Computed values

| Crystal | Space group | System | Method | Remark | Result |
|---|---|---|---|---|---|
| K2Li8TaNbO10 | P1 | +0.8% biaxial strain in the (010) plane | optB88-vdW | - | hole eff. mass (directional harmonic avg.) 2.274 m0 |
| ReB2-type RuB2 | - | - | rev-vdW-DF2 | doubtful: it includes the strain energy of another functional's geometry | ΔHf -0.26 eV/atom |
| NiSi2 | Fm-3m, cubic | -4.5% uniaxial strain along [001], other dimensions held | DFT-PBE | without LO-TO splitting | highest-frequency Γ mode without LO–TO splitting 381 cm⁻¹ |
| CuNi | C2/m, monoclinic | - | PW91 | - | density of states within about 0.2 eV of the Fermi energy 1.084 states/eV per atom; average Fermi velocity 2.376 10⁵ m/s; spin polarization around the Fermi energy -42.41 %; maximum atom-resolved spin moment 0.221 μ_B |
| AlGaSc2N4 | Imm2, orthorhombic | +1% uniaxial strain along [010] | DFT-PBEsol | - | atomic volume 10.2 Å3/atom |
| PtSnSe4 | - | 2D sheet | DFT-PBEsol | - | unit-cell edge length a 3.757 Å; b-axis lattice constant 6.492 Å; average nearest-neighbor distance 2.539 Å; thickness between the outermost atoms 3.001 Å; minimum first-shell distance around Pt 2.509 Å; distance from Pt to its farthest first-shell neighbor 2.510 Å |
| AuPt | Pm-3m, cubic | - | PET-MAD-S 1.6 (machine-learned potential) | - | atomic volume 16.6 Å3/atom |
| NbTaNa2O6 | Fm-3m, cubic | - | PBE0 | - | calculated min. direct gap 3.994 eV |
| HfSSe | - | sheet | revTPSS | - | ΔHf -1.50 eV/atom |
| Sn3SiC4 | P-43m | P-42m order | MACE-MPA-0 (machine-learned potential) | - | ΔE relative to the P-43m configuration -0.001 meV atom⁻¹ |
| Pt4SiGe3 | Pm, monoclinic | - | DFT (LDA) | - | density of states within about 0.2 eV of the Fermi energy 0.242 states/eV per atom |
| Sn2Cr2O7 | I4_1/amd, tetragonal | - | DFT (r2SCAN) | - | calculated E_CBM − E_VBM over the mesh k-points only (may exceed the true Eg, taken as 0 if below 0.1 eV) 0.92 eV |